Calculated properties

[PBEsol (partly with r²SCAN force constants) + T-matrix and Boltzmann transport] β-Si3N4 (P63/m), Pb on Si's site, neutral, 1e20 defects/cm³ (remark: the same calculation in r2SCAN missed its lab check; this method makes the pure crystal's conductivity far too high): mean phonon-defect scattering rate from the mass change alone (2 THz) = 12 ns⁻¹, mean phonon-defect scattering rate from the mass change alone (3 THz) = 170 ns⁻¹, mean phonon-defect scattering rate from the mass change alone (4 THz) = 500 ns⁻¹, mean phonon-defect scattering rate from the mass change alone (6 THz) = 120 ns⁻¹, mean phonon-defect scattering rate from the mass change alone (8 THz) = 78 ns⁻¹, mean phonon-defect scattering rate from the mass change alone (12 THz) = 67 ns⁻¹
[PBEsol (partly with r²SCAN force constants) + T-matrix and Boltzmann transport] 4H-SiC, Ta_C center, 4H polytype, quasi-cubic (k) C site, charge +2, 1 unpaired electron, Ta relaxed off the site, no free-carrier scattering, 1e20 defects/cm³ (remark: the same calculation in r2SCAN missed its lab check on dopants that give free carriers; leaves out scattering by the defect's spin or reorientation; from a small supercell, whose images affect the defect strongly): mean phonon-defect scattering rate from the mass change alone (2 THz) = 5.0 ns⁻¹, mean phonon-defect scattering rate from the mass change alone (3 THz) = 69 ns⁻¹, mean phonon-defect scattering rate from the mass change alone (4 THz) = 760 ns⁻¹, mean phonon-defect scattering rate from the mass change alone (6 THz) = 120 ns⁻¹, mean phonon-defect scattering rate from the mass change alone (8 THz) = 60 ns⁻¹, mean phonon-defect scattering rate from the mass change alone (12 THz) = 86 ns⁻¹
[PBEsol (partly with r²SCAN force constants) + T-matrix and Boltzmann transport] wurtzite ZnO, Br_O center, charge +1, no free-carrier scattering, 1e20 defects/cm³ (remark: the same calculation in r2SCAN missed its lab check on dopants that give free carriers): mean phonon-defect scattering rate from the mass change alone (1.5 THz) = 1.1 ns⁻¹, mean phonon-defect scattering rate from the mass change alone (2 THz) = 4.7 ns⁻¹, mean phonon-defect scattering rate from the mass change alone (3 THz) = 15 ns⁻¹, mean phonon-defect scattering rate from the mass change alone (4 THz) = 8.4 ns⁻¹
[PBEsol (partly with r²SCAN force constants) + T-matrix and Boltzmann transport] c-In2O3, Cd_In center, C2-symmetric In site, charge -1, no free-carrier scattering, 1e20 defects/cm³ (remark: the same calculation in r2SCAN missed its lab check on dopants that give free carriers): mean phonon-defect scattering rate from the mass change alone (0.5 THz) = 7.5e-06 ns⁻¹, mean phonon-defect scattering rate from the mass change alone (1 THz) = 0.00012 ns⁻¹, mean phonon-defect scattering rate from the mass change alone (1.5 THz) = 0.00067 ns⁻¹, mean phonon-defect scattering rate from the mass change alone (2 THz) = 0.0025 ns⁻¹, mean phonon-defect scattering rate from the mass change alone (3 THz) = 0.020 ns⁻¹, mean phonon-defect scattering rate from the mass change alone (4 THz) = 0.055 ns⁻¹
[r²SCAN + T-matrix and Boltzmann transport] periclase (MgO), Ti_Mg center, charge +1, 1 unpaired electron, no free-carrier scattering, 1e20 defects/cm³ (remark: this method missed its lab check on dopants that give free carriers; leaves out scattering by the defect's spin or reorientation): mean phonon-defect scattering rate from the mass change alone (2 THz) = 0.095 ns⁻¹, mean phonon-defect scattering rate from the mass change alone (3 THz) = 0.61 ns⁻¹, mean phonon-defect scattering rate from the mass change alone (4 THz) = 2.8 ns⁻¹, mean phonon-defect scattering rate from the mass change alone (6 THz) = 52 ns⁻¹, mean phonon-defect scattering rate from the mass change alone (8 THz) = 49 ns⁻¹, mean phonon-defect scattering rate from the mass change alone (12 THz) = 15 ns⁻¹
[PBEsol (partly with r²SCAN force constants) + T-matrix and Boltzmann transport] ZnInGaO4 (R3m), Gd_Zn center, ordered model, charge +1, no free-carrier scattering, 1e20 defects/cm³ (remark: the same calculation in r2SCAN missed its lab check on dopants that give free carriers; the real, disordered material conducts heat much less well): mean phonon-defect scattering rate from the mass change alone (0.5 THz) = 0.012 ns⁻¹, mean phonon-defect scattering rate from the mass change alone (1 THz) = 0.25 ns⁻¹, mean phonon-defect scattering rate from the mass change alone (1.5 THz) = 2.2 ns⁻¹, mean phonon-defect scattering rate from the mass change alone (2 THz) = 22 ns⁻¹, mean phonon-defect scattering rate from the mass change alone (3 THz) = 51 ns⁻¹, mean phonon-defect scattering rate from the mass change alone (4 THz) = 33 ns⁻¹
[PBEsol (partly with r²SCAN force constants) + T-matrix and Boltzmann transport] cubic BP, H_P center, charge -1, 1 unpaired electron, H relaxed off the site, no free-carrier scattering, 1e20 defects/cm³ (remark: the same calculation in r2SCAN missed its lab check on dopants that give free carriers; leaves out scattering by the defect's spin or reorientation; from a small supercell, whose images affect the defect strongly): mean phonon-defect scattering rate from the mass change alone (1.5 THz) = 0.034 ns⁻¹, mean phonon-defect scattering rate from the mass change alone (2 THz) = 0.11 ns⁻¹, mean phonon-defect scattering rate from the mass change alone (3 THz) = 0.51 ns⁻¹, mean phonon-defect scattering rate from the mass change alone (4 THz) = 1.6 ns⁻¹, mean phonon-defect scattering rate from the mass change alone (6 THz) = 7.9 ns⁻¹, mean phonon-defect scattering rate from the mass change alone (8 THz) = 28 ns⁻¹
[PBEsol (partly with r²SCAN force constants) + T-matrix and Boltzmann transport] zinc blende GaAs (F-43m), Au_Ga center, neutral, 2 unpaired electrons, 1e20 defects/cm³ (remark: the same calculation in r2SCAN missed its lab check; leaves out scattering by the defect's spin or reorientation; rough, as its electronic state depends on the k-points): mean phonon-defect scattering rate from the mass change alone (0.5 THz) = 0.051 ns⁻¹, mean phonon-defect scattering rate from the mass change alone (1 THz) = 1.6 ns⁻¹, mean phonon-defect scattering rate from the mass change alone (1.5 THz) = 54 ns⁻¹, mean phonon-defect scattering rate from the mass change alone (2 THz) = 39 ns⁻¹, mean phonon-defect scattering rate from the mass change alone (3 THz) = 23 ns⁻¹, mean phonon-defect scattering rate from the mass change alone (4 THz) = 14 ns⁻¹
[r²SCAN + T-matrix and Boltzmann transport] baddeleyite (ZrO2), Si_Zr center, neutral, Si relaxed off the site, 1e20 defects/cm³ (remark: this method missed its lab check; the host's anharmonic force constants fit less well than usual): mean phonon-defect scattering rate from the mass change alone (1.5 THz) = 0.22 ns⁻¹, mean phonon-defect scattering rate from the mass change alone (2 THz) = 0.68 ns⁻¹, mean phonon-defect scattering rate from the mass change alone (3 THz) = 3.8 ns⁻¹, mean phonon-defect scattering rate from the mass change alone (4 THz) = 12 ns⁻¹, mean phonon-defect scattering rate from the mass change alone (6 THz) = 52 ns⁻¹, mean phonon-defect scattering rate from the mass change alone (8 THz) = 51 ns⁻¹
[PBEsol (partly with r²SCAN force constants) + T-matrix and Boltzmann transport] zinc blende ZnSe, In_Zn center, charge +1, no free-carrier scattering, 1e20 defects/cm³ (remark: the same calculation in r2SCAN missed its lab check on dopants that give free carriers): mean phonon-defect scattering rate from the mass change alone (0.5 THz) = 0.012 ns⁻¹, mean phonon-defect scattering rate from the mass change alone (1 THz) = 0.38 ns⁻¹, mean phonon-defect scattering rate from the mass change alone (1.5 THz) = 8.7 ns⁻¹, mean phonon-defect scattering rate from the mass change alone (2 THz) = 14 ns⁻¹, mean phonon-defect scattering rate from the mass change alone (3 THz) = 5.0 ns⁻¹
[PBEsol (partly with r²SCAN force constants) + T-matrix and Boltzmann transport] cubic diamond (C), Be_C center, charge +1, 3 unpaired electrons, no free-carrier scattering, 1e20 defects/cm³ (remark: the same calculation in r2SCAN missed its lab check on dopants that give free carriers; leaves out scattering by the defect's spin or reorientation; from a small supercell, whose images affect the defect strongly): mean phonon-defect scattering rate from the mass change alone (4 THz) = 0.0028 ns⁻¹, mean phonon-defect scattering rate from the mass change alone (6 THz) = 0.014 ns⁻¹, mean phonon-defect scattering rate from the mass change alone (8 THz) = 0.047 ns⁻¹, mean phonon-defect scattering rate from the mass change alone (12 THz) = 0.28 ns⁻¹, mean phonon-defect scattering rate from the mass change alone (16 THz) = 1.3 ns⁻¹, mean phonon-defect scattering rate from the mass change alone (24 THz) = 5.5 ns⁻¹
[HSE06 (partly with r²SCAN force constants) + T-matrix and Boltzmann transport] β-Ga2O3, Au_Ga center, octahedral Ga site, neutral, 1e20 defects/cm³ (remark: the same calculation in r2SCAN missed its lab check; the longest shear waves are probably too slow): mean phonon-defect scattering rate from the mass change alone (1 THz) = 0.32 ns⁻¹